Calculated properties

Ga2BNP2 [Cm] was studied in SevenNet-l3i5 (machine-learned potential), where its bulk modulus B_0 equals 93 GPa.

Within PET-OMat-S (machine-learned potential), Ni3CuO [Pm-3m] is found to have a bulk modulus B_0 of 81 GPa.

Within MACE-MPA-0 (machine-learned potential), V7Pd9 [I4/mmm] is found to have a bulk modulus B_0 of 170 GPa.

Within PBEsol, Cr2PtPdNi2 [P4/mmm] (remark: not the ground state; doubtful) is found to have a bulk modulus B_0 of 256 GPa.

Al6As3Sb2Bi [C2/m] was studied in SevenNet-0 (machine-learned potential), where its bulk modulus B_0 equals 62 GPa.

Within PET-OMat-S (machine-learned potential), RuFeIr6 [P4/mmm] is found to have a bulk modulus B_0 of 244 GPa.

BeCu3S4 [P-43m] was studied in SevenNet-0 (machine-learned potential), where its bulk modulus B_0 equals 98 GPa.

Within PBEsol, Zr6C2O [P4_2/mnm] is found to have a bulk modulus B_0 of 170 GPa.

Within PBEsol, W2CoPt [Pmmm] (using the W2IrPt cell parameters) is found to have a bulk modulus B_0 of 229 GPa.

Within PET-OMAD-S (machine-learned potential), ordered NbMo0.5W0.5S5 [P-4m2] is found to have a bulk modulus B_0 of 52 GPa.

Within MACE-MPA-0+D3(BJ) (machine-learned potential), InAu3O6 [P-1] is found to have a bulk modulus B_0 of 86 GPa.

Mg3Hg3Se2Te4 [P3m1] was studied in r2SCAN, where its bulk modulus B_0 equals 41 GPa.